Computed values

Q: What does HSE12 give for the (001) face of monoclinic Pd8AuZn2 [C2/m] (film thickness 17.8 Å)?
A: The calculated bandgap is 0.00 eV.

Q: What does PBEsol+D3(BJ) give for Ag5Cu2Al7 [P-6m2]?
A: The DOS within ~0.4 eV of EF is 0.266 states/eV per atom.

Task: estimate the PBEsol+D3(BJ) result for monoclinic Cd8SeSTe6 [Pm] (remark: doubtful: it includes the strain energy of another functional's geometry).
Answer: E_mix (ref. Cd4STe3 and Cd4SeTe3, both R3m) -0.811 meV per atom

Q: What does HSE06 hybrid DFT give for monoclinic Ba4GeBr4 [C2/m]?
A: The V/N is 44.5 A^3/atom.

Q: What does MS1 give for the (100) face of monoclinic CrP2 [C2/m] (film thickness 10.6 Å) (remark: doubtful: it includes the strain energy of another functional's geometry)?
A: The γ_surf is 1.54 J/m2.

Q: What does HISS give for the (100) face of tetragonal EuHBr [P4/nmm] (film thickness 4.1 Å)?
A: The calculated bandgap is 3.00 eV.

Task: estimate the SevenNet-0 (machine-learned potential) result for v_Zn^{×} (site 3 of 4) in monoclinic Sr3Zn11 [C2/m] (Sr-rich case, periodic cell with 28 atoms).
Answer: defect formation energy 0.28 eV

Q: What does HSE06 hybrid DFT give for Bi_Ni in hexagonal Ni3In [P6_3/mmc] (substituted fraction x = 1/18) (remark: doubtful: it includes the strain energy of another functional's geometry)?
A: The substitution energy E_sub is 1.11 eV.

Task: estimate the HSE06 hybrid DFT result for monoclinic MgCdTeSe [Cc].
Answer: mean interatomic distance between selenium and its 4 nearest neighbouring atoms 2.633 angstrom and mean interatomic distance between tellurium and its 4 nearest neighbouring atoms 2.808 angstrom

Q: What does r2SCAN meta-GGA give for the (111) face of cubic Rh6Al2B [Fm-3m] (film thickness 18.0 Å)?
A: The calculated bandgap is 0.00 eV.

Q: What does DFT-LDA give for the (100) surface of In2SnTeO8 [Cmmm] (10.0 Å film) (remark: doubtful: it includes the strain energy of another functional's geometry)?
A: The γ_surf is 2.16 J/m2.

Task: estimate the HSE06 hybrid DFT result for the (100) face of tetragonal NbPd2 [I4/mmm] (film thickness 8.4 Å).
Answer: DOS within ~0.2 eV of EF 0.579 states/eV per atom

Task: estimate the r2SCAN+rVV10 result for Ga_Sn (3-fold site) in monoclinic Sn3O4 [P2_1/c] (substituted fraction x = 1/12).
Answer: total magnetic moment per cell 1 Bohr magnetons

Q: What does r2SCAN meta-GGA give for v_Sr^{×} in monoclinic Sr2LuNbO6 [P2_1/c] (vs. pure elements, 40 atoms/cell)?
A: The defect formation energy is 9.47 eV.

Q: What does r2SCAN meta-GGA give for Ti6VRh5 [C2/m]?
A: The DOS within ~0.4 eV of EF is 0.850 states/eV per atom.

Q: What does HSE06 hybrid DFT give for tetragonal Zr4PtCu [I422]?
A: The DOS within ~0.2 eV of EF is 0.769 states/eV per atom.

Q: What does DFT (PBEsol) give for ZrTiCu2Si4 [P4mm]?
A: The DOS within ~0.4 eV of EF is 0.408 states/eV per atom.

Task: estimate the PBE0 result for Rb2Cu2TiTe4 [C222].
Answer: calculated widest gap in the density of states around EF 2.186 eV and calculated energy of the lowest unoccupied state relative to the highest occupied state 2.186 eV

Task: estimate the HSE06 hybrid DFT result for a thin film exposing the (100) face of MgHf2Ni2 (approximately 7 Å thick, indexed in the ordered unit cell, with Sc on the outermost Hf sites).
Answer: DOS within ~0.2 eV of EF 0.540 states/eV per atom

Q: What does PBEsol+D3(BJ) give for a neutral I-on-Te antisite (site 3 of 7) in As5Te7I [P1] (26-atom cell) (remark: doubtful: the moment doesn't fit the electron count, so bands are partly filled on this k-mesh)?
A: The total magnetic moment per cell is 0.543 Bohr magnetons and the largest single-site spin moment (m_max) is 0.073 Bohr magnetons.

Task: estimate the PET-OMAD-S (machine-learned potential) result for Te substituting for S (next to 1 Mo and 2 Nb) in a sheet of NbMoS2Se2 (1 in 12).
Answer: substitution energy E_sub 1.00 eV

Q: What does HLE17 give for a two-dimensional structure of trigonal RhPCl2 [P3m1] (1-layer-thick film) (remark: doubtful)?
A: The electron affinity is 6.84 eV.

Q: What does r2SCAN+D3(BJ) give for a sheet of TaW2SnS8 [Cm] (1 layer)?
A: The mean nearest-neighbor separation is 2.442 angstrom, the thickness between the outermost atoms is 3.130 angstrom, the unit cell dimension a is 3.299 angstrom and the b lattice parameter is 11.64 angstrom.

Task: estimate the AM05 result for Bi_S (site 4 of 4) in triclinic Cd4HgS4Se [P1] (substituted fraction x = 1/12) (remark: doubtful: it includes the strain energy of another functional's geometry).
Answer: substitution energy E_sub 2.68 eV